DFT results

MoTiS3Se (space group P3m1), uniaxially strained by +0.75% along [11-20]
functional: r2SCAN+D3(BJ)
lowest Γ-point phonon frequency excluding acoustic modes (imaginary reported as negative): 29.47 cm^-1

Sb4AlNAs4 (space group I-4)
functional: DFT (PBEsol)
lowest Γ-point phonon frequency excluding acoustic modes (imaginary reported as negative): 49.66 cm^-1

NbTaRb2O6 (space group R3m)
functional: r2SCAN meta-GGA
lowest Γ-point phonon frequency excluding acoustic modes (imaginary reported as negative): 143.5 cm^-1

GaLuCsF7 (space group Amm2)
functional: r2SCAN meta-GGA
lowest Γ-point phonon frequency excluding acoustic modes (imaginary reported as negative): -58.00 cm^-1
orientationally averaged electronic relative permittivity ε_r,∞: 2.362
polarization-averaged long-wavelength refractive index: 1.537